Computed values

Task: estimate the r2SCAN+rVV10 result for a free-standing ZrO2 slab (parent phase: polar orthorhombic Pca21, orientation: (001), cation layers: 6) (polar direction c, 27 Å² surface cell with 1 H⁺ attached to the negative face and 1 OH⁻ to the positive face) (remark: not checked against measurements).
Answer: ⟨d_bond⟩ in cation layer 1 from the P+ face 2.094 Å, ⟨d_bond⟩ in cation layer 2 from the P+ face 2.151 Å, ⟨d_bond⟩ in cation layer 3 from the P+ face 2.149 Å, ⟨d_bond⟩ in cation layer 4 from the P+ face 2.149 Å, ⟨d_bond⟩ in cation layer 5 from the P+ face 2.148 Å and ⟨d_bond⟩ in cation layer 6 from the P+ face 2.110 Å

Task: estimate the r2SCAN+rVV10 result for an unsupported 5-cation-layer HfO2 (-111) slab cleaved from the monoclinic P21/c phase (both in-plane lattice parameters strained by -3%, bare faces) (remark: not checked against measurements).
Answer: average nearest-neighbour bond length in cation plane 1 counted inwards from the surface (mean of upper and lower faces) 2.089 Å, average nearest-neighbour bond length in cation plane 2 counted inwards from the surface (mean of upper and lower faces) 2.102 Å and average nearest-neighbour bond length in cation plane 3 counted inwards from the surface (mean of upper and lower faces) 2.101 Å

Q: What does r2SCAN+rVV10 give for a free-standing Hf0.5Zr0.5O2 slab (parent phase: polar orthorhombic Pca21, orientation: (111), cation layers: 5) (c as the polar axis, Hf and Zr alternating plane by plane, 1 O removed from each face of the 45 Å² slab cell with 2 Cl added for each one) (remark: not checked against measurements; it may have no barrier to the lower form; only metastable)?
A: The ⟨d_bond⟩ in cation layer 1 from the P+ face is 2.164 Å, the ⟨d_bond⟩ in cation layer 2 from the P+ face is 2.134 Å, the ⟨d_bond⟩ in cation layer 3 from the P+ face is 2.130 Å, the ⟨d_bond⟩ in cation layer 4 from the P+ face is 2.126 Å and the ⟨d_bond⟩ in cation layer 5 from the P+ face is 2.163 Å.